Calculated properties

Formula  System  Functional  Remark  In 1s XPS binding energy shift (initial-state approximation) referenced to the mean of all In sites in the defect-free film [eV]  Change in the atom's initial-state In 1s binding energy on introducing the defect [eV]
In-Zn-O in the amorphous phase (In:Zn at. ratio 5:1)  In atom (bonded to 5 O; 3.97 Å from the defect) at an O vacancy holding two H (charge 0; as two H on metals; the missing O was bonded to 3 In; nearest metals In at 1.8 Å, In at 2.3 Å, In at 2.4 Å, In at 3.1 Å and In at 3.3 Å)  DFT-r2SCAN  not checked against measurements; a learned potential made the glass; with the core hole its sign may differ  0.15  -0.12
amorphous In-Ga oxide (In:Ga = 2:1)  In atom (bonded to 5 O; 3.85 Å from the defect) at an O vacancy (charge +2; the missing O was bonded to 2 In and 1 Ga; nearest metals Ga at 2.0 Å, In at 2.2 Å, In at 2.6 Å, In at 3.0 Å and Ga at 3.4 Å)  DFT-r2SCAN  not checked against measurements; a learned potential made the glass; without the cell's charged background, about 0.2 eV higher per unit of positive charge; with the core hole its sign may differ  -0.13  0.07
In-Ga-Zn oxide (amorphous, 2:1:3 metal atomic ratio)  In atom (bonded to 6 O; 3.54 Å from the defect) at an O vacancy (charge +2; the missing O was bonded to 3 In and 1 Zn; nearest metals Zn at 2.1 Å, In at 2.2 Å, In at 2.4 Å, In at 2.6 Å and In at 3.5 Å)  DFT-r2SCAN  not checked against measurements; a learned potential made the glass; includes a lasting rearrangement of the glass; without the cell's charged background, about 0.2 eV higher per unit of positive charge; with the core hole its sign may differ  -0.06  0.32
In-Zn-O in the amorphous phase (In:Zn at. ratio 1:1)  In atom (bonded to 6 O; 3.75 Å from the defect) at an O vacancy holding two H (charge 0; as two H on metals; the missing O was bonded to 2 In and 2 Zn; nearest metals Zn at 2.0 Å, In at 2.1 Å, Zn at 2.5 Å, In at 2.7 Å and In at 3.4 Å)  DFT-r2SCAN  not checked against measurements; a learned potential made the glass; the structure isn't a minimum in HSE06; with the core hole its sign may differ  0.26  0.03
In-Zn-O in the amorphous phase (In:Zn at. ratio 1:5)  In atom (bonded to 5 O; 2.20 Å from the defect) at an O vacancy (charge +2; the missing O was bonded to 2 In and 2 Zn; nearest metals In at 2.2 Å, Zn at 2.2 Å, In at 2.4 Å, Zn at 2.5 Å and Zn at 3.2 Å)  DFT-r2SCAN  not checked against measurements; a learned potential made the glass; the structure isn't a minimum in HSE06; without the cell's charged background, about 0.2 eV higher per unit of positive charge; with the core hole its sign may differ  0.01  0.01
In-Ga-Zn oxide (amorphous, 10:1:1 metal atomic ratio)  In atom (bonded to 6 O; 3.80 Å from the defect) at an O vacancy (charge +2; the missing O was bonded to 2 In and 1 Zn; nearest metals In at 2.4 Å, Zn at 2.5 Å, In at 2.6 Å, In at 3.3 Å and In at 3.6 Å)  DFT-r2SCAN  not checked against measurements; a learned potential made the glass; the structure isn't a minimum in HSE06; includes a lasting rearrangement of the glass; without the cell's charged background, about 0.2 eV higher per unit of positive charge; with the core hole its sign may differ  -0.15  0.29
amorphous In-Ga-Zn oxide (In:Ga:Zn = 3:2:1)  In atom (bonded to 7 O; to 6 O without the defect; 2.65 Å from the defect) at interstitial H (charge +1; as a hydroxyl; nearest metals In at 2.6 Å, In at 2.7 Å, In at 2.7 Å, Ga at 2.8 Å and In at 3.0 Å)  DFT-r2SCAN  not checked against measurements; a learned potential made the glass; without the cell's charged background, about 0.2 eV higher per unit of positive charge; with the core hole its sign may differ  0.02  0.31
In-Ga-Zn oxide (amorphous, 3:1:1 metal atomic ratio)  In atom (bonded to 6 O; 3.51 Å from the defect) at an O vacancy (charge +2; the missing O was bonded to 2 In and 1 Ga; nearest metals Ga at 2.1 Å, In at 2.2 Å, In at 2.3 Å, In at 3.1 Å and Zn at 3.4 Å)  DFT-r2SCAN  not checked against measurements; a learned potential made the glass; without the cell's charged background, about 0.2 eV higher per unit of positive charge; with the core hole its sign may differ  0.03  0.13
In-Zn-O in the amorphous phase (In:Zn at. ratio 2:1)  In atom (bonded to 5 O; 3.57 Å from the defect) at an O vacancy (charge 0; the missing O was bonded to 3 In and 1 Zn; nearest metals In at 1.2 Å, In at 2.2 Å, In at 2.4 Å, Zn at 2.6 Å and In at 3.6 Å)  DFT-r2SCAN  not checked against measurements; a learned potential made the glass; it may ionize in a larger cell; with the core hole its sign may differ  0.12  0.27
reduced-density amorphous InGaZnO4 (ρ = 4.75 g cm⁻³)  In atom (bonded to 4 O and 1 H; to 5 O without the defect; 2.26 Å from the defect) at an O vacancy holding one H (charge +1; as H on metal; the missing O was bonded to 2 In and 1 Ga; nearest metals Ga at 1.7 Å, In at 2.2 Å, In at 2.3 Å, Ga at 3.0 Å and Zn at 3.1 Å)  DFT-r2SCAN  not checked against measurements; a learned potential made the glass; without the cell's charged background, about 0.2 eV higher per unit of positive charge; with the core hole its sign may differ  0.41  0.61
In-Ga-O in the amorphous phase (In:Ga at. ratio 3:1)  In atom (with a share of the trapped electrons; neighbours O at 2.10, 2.16, 2.17, 2.23 and 2.36 Å; nearest metal In at 3.21 Å; 2.29 Å from the defect) at an O vacancy (charge 0; the missing O was bonded to 4 In; nearest metals In at 1.7 Å, In at 2.3 Å, In at 2.6 Å, In at 2.7 Å and Ga at 2.9 Å)  DFT-r2SCAN  not checked against measurements; a learned potential made the glass; it may ionize in a larger cell; with the core hole its sign may differ  0.25  0.28
amorphous In2O3  In atom (bonded to 5 O; to 6 O without the defect; 2.45 Å from the defect) at an O vacancy holding two H (charge +2; as one H on metal and a hydroxyl; the missing O was bonded to 3 In; nearest metals In at 2.2 Å, In at 2.3 Å, In at 2.4 Å, In at 3.2 Å and In at 3.2 Å)  DFT-r2SCAN  not checked against measurements; a learned potential made the glass; without the cell's charged background, about 0.2 eV higher per unit of positive charge; with the core hole its sign may differ  0.67  0.43
In-Ga-O in the amorphous phase (In:Ga at. ratio 1:1)  In atom (bonded to 5 O; 3.60 Å from the defect) at an O vacancy holding one H (charge -1; as H on metal; the missing O was bonded to 1 In and 3 Ga; nearest metals In at 1.5 Å, Ga at 1.7 Å, Ga at 2.1 Å, Ga at 2.7 Å and Ga at 3.0 Å)  DFT-r2SCAN  not checked against measurements; a learned potential made the glass; metals trap two of the electrons, and in HSE06 such forms are almost never as stable as charge +1; includes a lasting rearrangement of the glass; without the cell's charged background, about 0.2 eV higher per unit of positive charge; with the core hole its sign may differ  0.10  -0.07
amorphous In-Zn oxide (In:Zn = 1:3)  In atom (bonded to 6 O; 2.58 Å from the defect) at interstitial H (charge +1; as a hydroxyl; nearest metals Zn at 2.3 Å, Zn at 2.5 Å, Zn at 2.5 Å, Zn at 2.5 Å and In at 2.6 Å)  DFT-r2SCAN  not checked against measurements; a learned potential made the glass; without the cell's charged background, about 0.2 eV higher per unit of positive charge; with the core hole its sign may differ  0.00  0.38
In-Ga-Zn oxide (amorphous, 2:1:1 metal atomic ratio)  In atom (bonded to 5 O; 2.97 Å from the defect) at an O vacancy with one H 2.2 Å away (charge -1; as H on metal; the missing O was bonded to 1 In and 2 Ga; the metals nearest to the vacant site are Ga at 1.0 Å, Ga at 1.8 Å, In at 2.7 Å, In at 3.0 Å and Zn at 3.4 Å)  DFT-r2SCAN  not checked against measurements; a learned potential made the glass; metals trap two of the electrons, and in HSE06 such forms are almost never as stable as charge +1; without the cell's charged background, about 0.2 eV higher per unit of positive charge; with the core hole its sign may differ  0.36  -0.03
In-Ga-Zn oxide (amorphous, 1:3:6 metal atomic ratio)  In atom (bonded to 5 O; 3.01 Å from the defect) at interstitial H (charge -1; as a hydroxyl; nearest metals Ga at 2.5 Å, Zn at 2.5 Å, In at 3.0 Å, In at 3.0 Å and Ga at 3.0 Å)  DFT-r2SCAN  not checked against measurements; a learned potential made the glass; it may ionize in a larger cell; metals trap two of the electrons, and in HSE06 such forms are almost never as stable as charge +1; without the cell's charged background, about 0.2 eV higher per unit of positive charge; with the core hole its sign may differ  0.07  0.15